DFT results

## baddeleyite-type HfO2, pair made of substitutional C on the O site and substitutional F on the O site (CO–FO)
r²SCAN results
(+4/+2) CTL above the VBM: 1.77 eV
(+2/-1) CTL above the VBM: 1.96 eV

## cesium potassium lead arsenide (CsKPb2As2) (P3m1)
r²SCAN+rVV10 results
hull distance: 10 meV atom⁻¹
E_coh: 2.81 eV per atom
ρ: 5.86 g cm⁻³
formation energy per atom including spin-orbit coupling: -0.452 eV per atom

## α-P3N5 (C2/c), substitutional Si on the N site (SiN), Wyckoff position 8f (0.14, 0.36, 0.9)
r²SCAN with HSE06 band edges results
(0/-1) CTL above the VBM: 1.72 eV
(0/-1) CTL below the CBM: 3.34 eV

## BaMgTe2O7 (Ama2), substitutional C on the O site (CO), on the 4b lattice site at 0.25, 0.49, 0.96
r²SCAN with HSE06 band edges results
remark: further charges may be stable
zero-phonon line for hole capture in charge state +3: 1.91 eV
structural relaxation energy after a defect of charge +3 captures a hole: 1.53 eV
mean phonon energy ħω for hole capture at q = +3: 47 meV
lower bound on the electron–phonon coupling strength (Huang–Rhys S) for hole capture at defect charge +3: 32.5
classical activation energy for non-radiative capture of a hole by the defect with charge +3: 0.02 eV